With r²SCAN, we obtain for lanthanum platinum aluminum nitride (LaPtAlN) (space group P4/nmm) an average Bader volume of La of 20.9 Å^3, an average Bader volume of Pt of 26.2 Å^3, an average Bader volume of Al of 5.1 Å^3 and an average Bader volume of N of 17.9 Å^3.

With r2SCAN+rVV10, we obtain for francium rubidium telluride (FrRbTe5) (space group Cm) a Te–Te nearest-neighbor distance of 2.79 Å, a first-neighbor distance r(Rb–Te) of 3.81 Å and a first-neighbor distance r(Fr–Te) of 3.83 Å.

With r²SCAN, we obtain for V3Mn2Al intermetallic (space group P4mm) an intensity reflection coefficient at 450 nm of 54 %, an intensity reflection coefficient at 550 nm of 52 %, an intensity reflection coefficient at 633 nm of 52 % and an intensity reflection coefficient at 650 nm of 52 %.

With r2SCAN+rVV10 shifted to the HSE06 gap, we obtain for rubidium copper thorium selenide (RbCuThSe3) (space group Cmcm) a theoretical absorption onset energy minus bandgap of 0.46 eV, a direct absorption onset at α = 10 μm⁻¹ of 3.52 eV, an absorption coefficient at 589 nm from direct transitions of 0.00 per μm and a η_max of an ideal 0.5 μm thick solar cell (direct transitions only) of 4.6 %.